First-principles data

Formula & Symmetry & System & Method & Lowest optical phonon at the zone centre (negative if imaginary) [cm⁻¹] \\
\hline
LuScB$_2$O$_6$ & #148 & ε = +1% along [0001], all other strain components zero & r2SCAN & 130.8 \\